Computed values

Q: What does r2SCAN+U give for triclinic IrCo₃Sr₄O₁₂ (P1)?
A: The theoretical density is 6.30 g/cm3 and the formation energy ΔEcp relative to the most competing phases is 32 meV per atom.

Task: estimate the PBE result for orthorhombic CuBiSCl₂ (Cmcm).
Answer: theoretical density 5.49 g/cm3, formation energy ΔEcp relative to the most competing phases 63 meV per atom and E_coh 3.00 eV atom⁻¹

Q: What does PBE give for UMn2P2 (I4/mmm)?
A: The theoretical density is 9.76 g/cm3, the formation energy ΔEcp relative to the most competing phases is -43 meV per atom, the E_coh is 5.01 eV atom⁻¹ and the total density of states (TDOS) at EF is 0.74 per eV per atom.

Q: What does r2SCAN+U give for tetragonal MnO₂ (I4̄)?
A: The theoretical density is 3.36 g/cm3 and the formation energy ΔEcp relative to the most competing phases is 418 meV per atom.
Experimentally, MnO2 (pyrolusite (beta, rutile type), P42/mnm) has a density of 5 g/cm³ (approximate value).

Q: What does r2SCAN give for cubic In₃P₂O₈ (I4̄3d)?
A: The theoretical density is 5.10 g/cm3, the formation energy ΔEcp relative to the most competing phases is -6 meV per atom and the E_coh is 4.91 eV atom⁻¹.
In experiments on In3P2O8 (cubic), the density is 5.12 g/cm³ (calculated from X-ray cell).

Q: What does PBE give for orthorhombic CrBaSe₂ (Pnma)?
A: The theoretical density is 4.99 g/cm3, the formation energy ΔEcp relative to the most competing phases is 81 meV per atom and the E_coh is 3.99 eV atom⁻¹.

Task: estimate the r2SCAN+U result for tetragonal V₂RuO₆ (P4₂/mnm).
Answer: theoretical density 5.46 g/cm3 and formation energy ΔEcp relative to the most competing phases 19 meV per atom

Q: What does r2SCAN give for orthorhombic PtMg₂O₄ (Imma)?
A: The theoretical density is 6.60 g/cm3, the formation energy ΔEcp relative to the most competing phases is 11 meV per atom and the E_coh is 4.92 eV atom⁻¹.

Task: estimate the PBE result for tetragonal Pt₂SCl₂ (I4̄m2) (non-spin-polarized).
Answer: theoretical density 6.76 g/cm3 and E_coh 3.88 eV atom⁻¹

Task: estimate the r2SCAN+rVV10 result for trigonal La₂PBr₂ (P3̄m1).
Answer: theoretical density 4.95 g/cm3, formation energy ΔEcp relative to the most competing phases -29 meV per atom, E_coh 5.07 eV atom⁻¹ and total density of states (TDOS) at EF 0.33 per eV per atom

Task: estimate the r2SCAN result for cubic Au₂LuGd (Fm3̄m).
Answer: theoretical density 13.34 g/cm3, formation energy ΔEcp relative to the most competing phases 41 meV per atom, E_coh 4.67 eV atom⁻¹ and total density of states (TDOS) at EF 0.51 per eV per atom

Task: estimate the r2SCAN result for Ce6Ni6P17 (I-43m).
Answer: theoretical density 5.53 g/cm3, formation energy ΔEcp relative to the most competing phases 7 meV per atom, E_coh 4.76 eV atom⁻¹ and total density of states (TDOS) at EF 0.50 per eV per atom

Task: estimate the r2SCAN result for W2Pt4Sb (P4/mmm).
Answer: theoretical density 17.44 g/cm3, formation energy ΔEcp relative to the most competing phases 116 meV per atom, E_coh 6.14 eV atom⁻¹ and total density of states (TDOS) at EF 0.48 per eV per atom

Task: estimate the r2SCAN result for orthorhombic CoCrP (Pnma).
Answer: theoretical density 6.84 g/cm3, formation energy ΔEcp relative to the most competing phases -124 meV per atom, E_coh 4.42 eV atom⁻¹ and total density of states (TDOS) at EF 0.68 per eV per atom

Task: estimate the r2SCAN+U result for triclinic Cr₃O₅ (P1̄).
Answer: theoretical density 5.01 g/cm3, formation energy ΔEcp relative to the most competing phases 60 meV per atom and total density of states (TDOS) at EF 0.31 per eV per atom

Task: estimate the r2SCAN+rVV10 result for rhombohedral Au₃BiS₃ (R3c).
Answer: theoretical density 9.47 g/cm3, formation energy ΔEcp relative to the most competing phases 17 meV per atom and E_coh 3.50 eV atom⁻¹